DFT results

- ThSi2-type YSi2 in I41/amd: GGA-PBEsol DOS near E_F (about ±0.2 eV) 0.402 states/eV per atom
- manganese cobalt phosphide MnCo₅P in P4/mmm: WC DOS near E_F (about ±0.2 eV) 1.074 states/eV per atom, spin polarization near E_F 26.92 %, maximum spin magnetic moment on a single atom 1.416 Bohr magnetons
- 1T-PdSe₂: vdW-DF2 DOS near E_F (about ±0.2 eV) 0.471 states/eV per atom, Fermi-surface average of v_F 4.231 10⁵ m/s
- ZrAuZn4 in P6/mmm, +0.8% biaxial strain in the (11-20) plane: r2SCAN+SOC DOS near E_F (about ±0.2 eV) 0.389 states/eV per atom
- Cu₂Se₃SnTeZn in Cm: GGA-PBEsol DOS near E_F (about ±0.2 eV) 0.087 states/eV per atom, polycrystalline shear modulus in the Voigt-Reuss-Hill approximation 24.22 GPa, VRH-averaged elastic modulus E 64.35 GPa, Poisson's ratio (Voigt–Reuss–Hill average) 0.329, longitudinal sound speed in the polycrystalline material 4.021 km s⁻¹, shear sound speed (polycrystalline) 2.032 km s⁻¹
- PPd₅Si in P4/mmm, in the Ni₅SiP lattice: GGA-PBEsol DOS near E_F (about ±0.2 eV) 0.314 states/eV per atom
- AsCHf₂ in R3m: rVV10 DOS near E_F (about ±0.2 eV) 0.613 states/eV per atom, Fermi-surface average of v_F 3.885 10⁵ m/s
- ordered W₀.₇₅Mo₀.₂₅C in Pmm2: LAK DOS near E_F (about ±0.2 eV) 0.144 states/eV per atom
- VSi4C5 in P3m1: vdW-DF-cx DOS near E_F (about ±0.2 eV) 0.250 states/eV per atom, spin polarization near E_F -16.64 %, maximum spin magnetic moment on a single atom 0.486 Bohr magnetons
- manganese iron silicide MnFe₂Si₃ in Cmmm, in the MnFe₂Ge₃ lattice: GGA-PBEsol DOS near E_F (about ±0.2 eV) 0.621 states/eV per atom, spin polarization near E_F -53.13 %, maximum spin magnetic moment on a single atom 1.779 Bohr magnetons
- W₂Mo intermetallic in Cmmm: HSE DOS near E_F (about ±0.2 eV) 0.374 states/eV per atom
- titanium indium nitride Ti₆In₂N in P3̄m1, in the Ti₆Al₂N lattice: LDA DOS near E_F (about ±0.2 eV) 1.174 states/eV per atom